First-principles data

r2SCAN-D4//ωB97X-D3(BJ) gives the gas-phase dissociative ionization e⁻ + S(OH)(OtBu) → S(OH) + OtBu⁺ (rearranged) + 2 e⁻ (remark: not checked against measurements) a thermochemical threshold energy at 0 K of 8.57 eV.

r2SCAN on HSE06 geometries gives the N-Zn pair (N(O)–Zn(Sn)) in rutile SnO2 (space group P4_2/mnm) (charge 0, spin 1/2, about C1 symmetry, nucleus: Sn with 5 O at 2.02 to 2.11 Å and 1 N at 2.16 Å, 2.16 Å from the atom with the most spin) (remark: the isotropic part lacks core polarization) an isotropic ¹¹⁹Sn hyperfine coupling a of 345 MHz and an axial ¹¹⁹Sn hyperfine coupling b (A∥ = a + 2b) of 9.92 MHz.

HSE06 gives the F-Ti pair (F(O)–Ti(Hf)) in hafnon (HfSiO4) (lowest formation energy configuration for each q) (remark: not checked against measurements) a lowest principal value of the elastic dipole (positive if it expands the crystal) (charge +1, Fermi level at the valence band top) of -11.9 eV, a middle principal value of the elastic dipole (positive if it expands the crystal) (charge +1, Fermi level at the valence band top) of -7.6 eV and a highest principal value of the elastic dipole (positive if it expands the crystal) (charge +1, Fermi level at the valence band top) of -3.7 eV.

r2SCAN on HSE06 geometries gives the B-Ca pair (B(Ga)–Ca(Ga)) in wurtzite GaN (charge 0, spin 1/2, about Cs symmetry, nucleus: Ga with 4 N at 1.88 to 1.96 Å, 1.96 Å from the atom with the most spin, mean of 2 alike) (remark: the isotropic part lacks core polarization; in a test radical the isotropic part was over 25% off the all-electron value) an isotropic ⁶⁹Ga hyperfine coupling a of -101 MHz and an axial ⁶⁹Ga hyperfine coupling b (A∥ = a + 2b) of -1.02 MHz.

HISS + transition-state theory with a kT/h prefactor gives a Ge dangling bond with mixed back-bonding (two Si, one Ge) near SiO2-covered relaxed Si0.5Ge0.5(001) (0.5 Å into the Si0.5Ge0.5 from interface 2, total charge 0, reaction: Ge-H → bare Ge + H on a nearby anion) (remark: one path at one site in one model; the same calculation in HSE06 missed its lab check) a log10 of the zero-point-corrected forward rate per second (at 125 °C) of -13.4 and a log10 of the zero-point-corrected forward rate per second (at 400 °C) of -2.4.

HSE06 gives a Pd atom occupying an Al lattice site (Pd(Al)) in α-Al2O3 (space group R-3c) (charge -2, spin 1/2, about C1 symmetry, nucleus: O with 3 Al at 1.77 to 1.86 Å and 1 Pd at 2.10 Å, 2.1 Å from the atom with the most spin) an isotropic ¹⁷O hyperfine coupling a of -17.0 MHz, an axial ¹⁷O hyperfine coupling b (A∥ = a + 2b) of -5.78 MHz, a net spin on the atom (in its Voronoi cell) of 0.029 electrons, a net s spin on the atom (in its PAW sphere) of 0.002 electrons and a net p spin on the atom (in its PAW sphere) of 0.023 electrons.

rev-vdW-DF2 gives the decomposition of Si2Cl6* to SiCl2SiCl3* + Cl* over silicon-terminated Mo3Si(110) with preadsorbed iodine (5.2 atoms/nm²) (surface cell area 1.35 nm²) (remark: this method missed its lab check on clean surfaces' barriers; a lower path may have been missed; only an estimate, as no saddle converged) an activation barrier from the adsorbed reactant of 0.98 eV and an energy of the transition state relative to the gas-phase reactant of 0.37 eV.

LAK on r2SCAN geometries gives c-Si (Fd-3m) at a substitutional Mn doping level of 7.7×10²⁰ cm⁻³ (atomic fraction 1.56%) (periodic doping, neutral charge state, lattice vectors held at pristine r2SCAN values, -43m symmetry at the dopant, SOC off) (remark: not checked against measurements; the valence band edge is ill-defined) a mean energy of the minority-spin Mn d level in the conduction band (above the valence band edge) of 1.89 eV, a bottom of the minority-spin Mn d level in the conduction band (above the valence band edge) of 1.19 eV, a top of the minority-spin Mn d level in the conduction band (above the valence band edge) of 2.62 eV, a filling of the minority-spin Mn d level in the conduction band of 0.0 % and a share on Mn of the minority-spin Mn d level in the conduction band of 49 %.